DFT results

Compound; Symmetry; Case; Theory; Remark; Result
interstitial H₂ in a-InGaZnO with In:Ga:Zn = 4:1:1; -; E_F = E_C, H₂ gas reference; hybrid DFT (HSE06); "a learned potential made the glass; not checked against measurements"; standard deviation over sites beside voids of the formation energy (charge 0, where H2 stays whole) 0.16 eV
Ir(CH₂CHCH)(CO)₃* fragmentation step giving Ir(CO)₃* + CH₂CHCH* on an Ir(211) slab; -; -; r2SCAN+rVV10//rev-vdW-DF2; this method puts whole depositions too far uphill; reaction energy (each species adsorbed separately) -1.66 eV
In-Ga-Zn oxide (amorphous, 4:2:3 metal atomic ratio); -; "O atom (bonded to 1 In, 1 Ga and 1 Zn; 3.14 Å from the defect) at an O vacancy (charge +2; the missing O was bonded to 1 In, 1 Ga and 2 Zn; nearest metals Zn at 2.1 Å, In at 2.5 Å, Ga at 2.6 Å, Zn at 2.7 Å and Zn at 3.5 Å)"; DFT (r2SCAN); "such values missed their lab check; a learned potential made the glass; includes a lasting rearrangement of the glass"; "quadrupole coupling C_Q of ¹⁷O 6.09 MHz; field-gradient asymmetry η 0.24"
short-circuited Ru(0001)/HfO₂(001)/Ru(0001) capacitor with a polar Pca2_1 film; -; 8 cation planes thick, hcp Ru strained to fit the film, abrupt single-domain model, polarization counted from cubic fluorite, planes counted from the interface that the polarization points away from; r2SCAN+rVV10; "not checked against measurements; the electrode is strained by up to 6.4%"; "density of states at the Fermi level in cation plane 1 0.070 per eV per cation; density of states at the Fermi level in cation plane 2 0.0038 per eV per cation; density of states at the Fermi level in cation plane 3 0.00024 per eV per cation; density of states at the Fermi level in cation plane 4 2.1e-05 per eV per cation; density of states at the Fermi level in cation plane 5 5.2e-05 per eV per cation; density of states at the Fermi level in cation plane 6 0.00055 per eV per cation"
L10 PdHg; -; geometry optimized at the r²SCAN level; LAK + Boltzmann transport with a constant relaxation time; the same calculation in r2SCAN missed its lab check on Hall coefficients for a constant mean free path; "ordinary weak-field Hall coefficient at 295 K (negative if electron-like) (field along a) -0.821 ×10⁻¹⁰ m³/C; ordinary weak-field Hall coefficient at 295 K (negative if electron-like) (field along c) 0.891 ×10⁻¹⁰ m³/C; ordinary weak-field Hall coefficient at 295 K (negative if electron-like) (averaged over directions) -0.250 ×10⁻¹⁰ m³/C"
alpha-germanium(II) selenide; Pnma; interstitial copper atom (Cuᵢ), under the most favourable growth conditions for the dopant, Δμ_Cu = -0.21 eV relative to the elemental phase; r2SCAN+rVV10 with HSE06 band edges; "a lower state may be missing; not checked against measurements"; "formation energy with Fermi level at valence band top (charge +1) 0.37 eV; formation energy with Fermi level at valence band top (charge 0) 1.60 eV; formation energy with Fermi level at valence band top (charge -1) 2.37 eV; formation energy with Fermi level in mid gap 1.05 eV"
reactant complex of the gas-phase reaction Hf(N(CH3)2)3Cp + HOSiH2OSiH2OH → Hf(OSiH2OSiH2OH)(N(CH3)2)3 + CpH; -; "singlet; path: proton relay through the neighboring OH; second reactant: a molecular model of a pair of neighbouring silanols; surface modeled: silica"; PW6B95-D3(BJ)//ωB97X-D3(BJ); not checked against measurements; enthalpy at 298 K relative to the separated reactants -84.0 kJ/mol
CHCCHCHC* → CCHCHC* + CH* on Si-terminated NbSi₂(10-12); -; -; r2SCAN+rVV10//rev-vdW-DF2; "the same calculation in rev-vdW-DF2 missed its lab check; the saddle has no imaginary mode on a rigid slab; the barrier may be too low, as DFT didn't follow the whole path"; activation barrier from the adsorbed reactant 1.66 eV